Calculated properties

BaPd2Y (P4/mmm, No. 123) by DFT (r2SCAN) → theoretical band gap 0.00 eV
F5O3V4 (Cm, No. 8) by hybrid DFT (HSE06) → theoretical band gap 0.94 eV
CsGeRbS2Se (C2/m, No. 12) by hybrid DFT (HSE06) → theoretical band gap 3.07 eV
Ga3Ru3Sc2 (Pmmm, No. 47) by DFT (r2SCAN) → theoretical band gap 0.00 eV
K3DyBi2Se6 (C2/m) by hybrid DFT (HSE06) (remark: 4f levels left out) → theoretical band gap 2.49 eV
Ba2Ga3Pd4Si (P-4m2, No. 115) by DFT (r2SCAN) → theoretical band gap 0.00 eV
AgAlBr3Cl (P1, No. 1) by hybrid DFT (HSE06) → theoretical band gap 4.59 eV
Ta2Te3 (C2/m, No. 12) by hybrid DFT (HSE06) → theoretical band gap 0.00 eV
FeInSe3U (Cmcm, No. 63) by hybrid DFT (HSE06) → theoretical band gap 0.00 eV
C12H10O2 (P-1, No. 2) by r²SCAN+rVV10 → theoretical band gap 3.26 eV
CeGd3S4 (C2/m, No. 12) by hybrid DFT (HSE06) → theoretical band gap 0.00 eV
CeAuO (P4/nmm) by hybrid DFT (HSE06) → theoretical band gap 0.00 eV
Mg4CuAu5 (P4/mmm) by DFT (r2SCAN) → theoretical band gap 0.00 eV
AgNO5Te (Pbcn, No. 60) by hybrid DFT (HSE06) → theoretical band gap 3.61 eV
CuIn2S4 (Imma, No. 74) by DFT (r2SCAN) → theoretical band gap 0.33 eV
Br4Cl3SV3 (Cm, No. 8) by r²SCAN+U+rVV10 → theoretical band gap 1.15 eV